First-principles data

Task: estimate the r²SCAN result for LaPtAuAl5(010) surface in Imm2, no. 44 (thickness t = 10.9 Å).
Answer: mean nearest-neighbour distance 2.604 Å, height difference between the highest and lowest nuclei in the film 9.904 Å and closest atom–atom distance 2.389 Å

Task: estimate the HSE06+D3 result for a freestanding sheet of CuBiSeTe in R-3m, no. 166 (2-layer-thick film).
Answer: mean nearest-neighbour distance 2.720 Å, thickness excluding van der Waals radii 24.67 Å and average spacing between neighboring layers 13.87 Å